Crystal	Case	Theory	Remark	Core-level Ga 2p3/2 binding-energy shift (relative to the substrate's own line) [eV]
a-InGaZnO4 (6.9 OH/nm²)	surface Ga atom (bonded to 5 O; 4.3 Å below the adsorbate-free surface's top heavy atom) beside intact adsorbed SiF4, θ = 0.86 nm⁻²	PBEsol ΔSCF on r2SCAN+rVV10 geometries	its lab check passed, but had no case like this; one small patch, and a learned potential made the glass; the surface is metastable, as it has a lower form; a bond of the surface opens	0.23